{"compound": "Hf3NbCN2", "space_group": "Imm2", "method": "PBEsol", "average volume per atom [Å³ per atom]": 12.9}
{"compound": "MgWMn2B4", "space_group": "#47", "method": "HISS", "B0 [GPa]": 223}
{"compound": "C16H10ZnN4S4", "space_group": "#5", "system": "(010) plane strained biaxially by -1%", "method": "DD-r²SCANH", "calculated minimum direct energy gap [eV]": 4.849}
{"compound": "Ta3WC4", "space_group": "#221", "method": "TM", "calculated energy band gap [eV]": 0.00}
{"compound": "BaInTe2F", "space_group": "#123", "method": "PET-MAD-S 1.6 (machine-learned potential)", "remark": "without LO-TO splitting", "highest phonon wavenumber at q = 0 (without LO–TO splitting) [cm-1]": 311}
{"compound": "NaAs3O4I2", "space_group": "#38", "method": "HSE06", "longest O–X distance (X = first-shell neighbor) [Å]": 2.075}
{"compound": "Cs2SnCl3Br", "space_group": "#107", "method": "evGW0@r²SCAN", "calculated energy band gap [eV]": 3.02}
{"compound": "PbHOBr", "space_group": "#186", "method": "PBEsol", "calculated minimum direct energy gap [eV]": 2.972}
{"compound": "HfCuGa", "space_group": "#62", "system": "keeping the HfCuSi lattice", "method": "rSCAN", "calculated energy band gap [eV]": 0.00}
{"compound": "CdZn5", "space_group": "#65", "method": "PBEsol", "average volume per atom [Å³ per atom]": 15.3}
{"compound": "Ti3MoCo3Al", "space_group": "#187", "method": "LAK", "remark": "doubtful: it includes the strain energy of another functional's geometry", "enthalpy of formation [eV per atom]": 0.21}
{"compound": "Zr3Au3Zn3Al2Ga", "space_group": "#2", "method": "HSE06", "enthalpy of formation [eV per atom]": -0.47}